First-principles data

amorphous phase of In-Ga-Zn-O with 1:4:1 cation stoichiometry, H atom (neighbours Ga at 1.54 Å (which has 3 O); nearest O at 2.50 and 2.58 Å) at interstitial H (charge -1; as H on metal; nearest metals Ga at 1.5 Å, Ga at 2.6 Å, Ga at 2.6 Å, In at 2.9 Å and Zn at 3.2 Å) / LAK on r²SCAN geometries (remark: such values missed their lab check, which had only other elements; a learned potential made the glass; usually not the lowest form at this charge; includes a lasting rearrangement of the glass) / quadrupole coupling C_Q of ²H: 0.082 MHz / field-gradient asymmetry η: 0.05